Calculated properties

1. BiAgF<sub>4</sub> [I4<sub>1</sub>md, No. 109], tin substituting for bismuth, sublattice concentration 1/4: DFT (LDA) (remark: doubtful) substitution energy E<sub>sub</sub> 0.18 eV
2. skutterudite Pt<sub>4</sub>ThGe<sub>12</sub>, silver substituting for platinum, sublattice concentration 1/8: optB88-vdW (remark: doubtful: it includes the strain energy of another functional's geometry) substitution energy E<sub>sub</sub> 1.85 eV
3. ordered MgSnP<sub>0.5</sub>As<sub>1.5</sub> [C2, No. 5], sulfur substituting for phosphorus, sublattice concentration 1/4: hybrid DFT (HSE06) (remark: doubtful: it includes the strain energy of another functional's geometry) substitution energy E<sub>sub</sub> 0.00 eV
4. W2Mo4C5Si [P3m1], Sn substituting for Si, 1 in 4: r²SCAN+SOC (remark: doubtful: it includes the strain energy of another functional's geometry) substitution energy E<sub>sub</sub> 2.17 eV
5. orthorhombic magnesium copper oxide (MgCuO2) [No. 67], substitutional Li impurity at the Cu site (Li_Cu), substituted fraction x = 1/8: PET-MAD-S 1.6 (machine-learned potential) substitution energy E<sub>sub</sub> -2.61 eV
6. Al<sub>2</sub>NP [P-4m2, No. 115], carbon substituting for nitrogen, sublattice concentration 1/8: SCAN+rVV10 (remark: doubtful: it includes the strain energy of another functional's geometry) substitution energy E<sub>sub</sub> 3.07 eV
7. Al<sub>4</sub>Ga<sub>2</sub>N<sub>3</sub>As<sub>3</sub> [P3m1, No. 156], silicon substituting for aluminum (next to 4 As), sublattice concentration 1/12: hybrid DFT (HSE06) (remark: doubtful: it includes the strain energy of another functional's geometry) substitution energy E<sub>sub</sub> 1.11 eV
8. Sn<sub>3</sub>ZrS<sub>4</sub>Se<sub>4</sub> [C2/m, No. 12], antimony substituting for sulfur (next to 3 Sn), sublattice concentration 1/8: DFT (r2SCAN) substitution energy E<sub>sub</sub> 1.10 eV
9. Ga<sub>3</sub>Ni<sub>2</sub>Co [P4/mmm, No. 123], iron substituting for cobalt, sublattice concentration 1/4: MACE-MPA-0 (machine-learned potential) substitution energy E<sub>sub</sub> 0.34 eV
10. GaNaGeO<sub>4</sub> [I-4, No. 82], tin substituting for gallium, sublattice concentration 1/5: TM (remark: doubtful: it includes the strain energy of another functional's geometry) substitution energy E<sub>sub</sub> 2.31 eV
11. SnSb<sub>4</sub>Se<sub>7</sub> [P2<sub>1</sub>/m, No. 11], indium substituting for tin, sublattice concentration 1/4: DFT (r2SCAN) (remark: doubtful: it includes the strain energy of another functional's geometry) substitution energy E<sub>sub</sub> 0.29 eV
12. orthorhombic RuB<sub>2</sub>, tungsten substituting for ruthenium, sublattice concentration 1/8: r²SCAN-L substitution energy E<sub>sub</sub> -0.24 eV
13. GaCuPt<sub>2</sub>Sr [I-4m2, No. 119], silver substituting for copper, sublattice concentration 1/5: hybrid DFT (HSE06) substitution energy E<sub>sub</sub> 0.39 eV
14. delafossite AgInO2 [R-3m], Sb substituting for Ag, 1 in 7: DFT (PBEsol) (remark: doubtful) substitution energy E<sub>sub</sub> 0.22 eV
15. AuPt<sub>12</sub>Sb<sub>3</sub> [P4/mmm, No. 123], zinc substituting for platinum (site 1 of 5), sublattice concentration 1/24: DFT (r2SCAN) substitution energy E<sub>sub</sub> -1.01 eV
16. ordered Mg<sub>0.25</sub>Cd<sub>0.75</sub>S<sub>0.75</sub>Te<sub>0.25</sub> [Cm, No. 8], arsenic substituting for tellurium (next to 3 Cd and 1 Mg), sublattice concentration 1/4: MACE-MPA-0 (machine-learned potential) substitution energy E<sub>sub</sub> 0.92 eV
17. FrKAg2Te2 [P-3m1], Cl substituting for Te, 1 in 8: hybrid DFT (HSE06) (remark: doubtful: it includes the strain energy of another functional's geometry) substitution energy E<sub>sub</sub> 0.75 eV
18. Sn<sub>2</sub>Pd<sub>6</sub>Te [P-62m, No. 189], lead substituting for palladium (13-fold site), sublattice concentration 1/18: DFT (r2SCAN) (remark: doubtful) substitution energy E<sub>sub</sub> 1.74 eV
19. In<sub>2</sub>Cu<sub>2</sub>NiPdZr<sub>2</sub> [P-4m2, No. 115], cobalt substituting for copper (site 2 of 2), sublattice concentration 1/8: DFT (r2SCAN) substitution energy E<sub>sub</sub> 0.01 eV
20. CsNO2 [P3121], Rb substituting for Cs, 1 in 9: DFT (PBEsol) (remark: doubtful: the cell isn't fully relaxed) substitution energy E<sub>sub</sub> 0.13 eV
21. Zr5AlC2 [P-6m2], Sn substituting for Al, 1 in 4: BEEF-vdW substitution energy E<sub>sub</sub> -0.72 eV
22. NbKO<sub>3</sub> [Pm, No. 6], zirconium substituting for potassium, sublattice concentration 1/6: DFT (r2SCAN) (remark: doubtful: it includes the strain energy of another functional's geometry) substitution energy E<sub>sub</sub> 0.18 eV
23. Ge<sub>5</sub>Si [P-1, No. 2], gallium substituting for germanium (site 5 of 5), sublattice concentration 1/20: MACE-MPA-0 (machine-learned potential) substitution energy E<sub>sub</sub> 0.12 eV
24. NaBeSb [P63/mmc], Se substituting for Sb, 1 in 8: LAK (remark: doubtful: it includes the strain energy of another functional's geometry) substitution energy E<sub>sub</sub> -0.12 eV
25. corundum-type V<sub>2</sub>O<sub>3</sub> [R-3c, No. 167], sulfur substituting for oxygen, sublattice concentration 1/24: hybrid DFT (HSE06) (remark: doubtful: it includes the strain energy of another functional's geometry) substitution energy E<sub>sub</sub> 4.88 eV
26. BiY<sub>2</sub>O<sub>2</sub> [I4/mmm, No. 139], palladium substituting for bismuth, sublattice concentration 1/5: PET-MAD-S 1.6 (machine-learned potential) substitution energy E<sub>sub</sub> 1.18 eV
27. Cu2CdGeTe4 [I-42m], Pd substituting for Cd, 1 in 4: PET-MAD-S 1.6 (machine-learned potential) substitution energy E<sub>sub</sub> 0.89 eV
28. PdTa [P4/nmm, No. 129], lithium substituting for palladium, sublattice concentration 1/16: PET-OMAD-S (machine-learned potential) substitution energy E<sub>sub</sub> 1.16 eV
29. Ta3V2CN4 [P-6m2], Ti substituting for Ta (site 1 of 2), 1 in 12: BEEF-vdW (remark: doubtful: it includes the strain energy of another functional's geometry) substitution energy E<sub>sub</sub> -0.44 eV
30. Al<sub>3</sub>Nb<sub>2</sub> [Fdd2, No. 43], zinc substituting for aluminum (10-fold site), sublattice concentration 1/18: DFT (LDA) (remark: doubtful: it includes the strain energy of another functional's geometry) substitution energy E<sub>sub</sub> 0.12 eV
31. AlHf<sub>4</sub>P [P4/mcc, No. 124], titanium substituting for hafnium, sublattice concentration 1/16: PET-OMAD-S (machine-learned potential) substitution energy E<sub>sub</sub> 0.23 eV
32. CaCuO2 [P4/mmm], Se substituting for O, 1 in 16: DFT (LDA) (remark: doubtful: it includes the strain energy of another functional's geometry) substitution energy E<sub>sub</sub> 4.99 eV